Within PBEsol ΔSCF on r²SCAN+rVV10 geometries, a surface Ru atom (bonded to H, 6 Al and 4 Ru, and to Si of the adsorbate; 0.1 Å above the adsorbate-free surface's top heavy atom) beside reacted SiH2I2 (split into SiH (on Ru), H (on Ru), I (on Ru) and I (on Al and Ru)) on clean RuAl(110) surface (areal coverage of 1.00 per square nanometer) (remark: its lab check passed, but had no case like this; other products may be lower) is found to have a Ru 3d5/2 core-level shift with respect to the substrate line of 0.34 eV.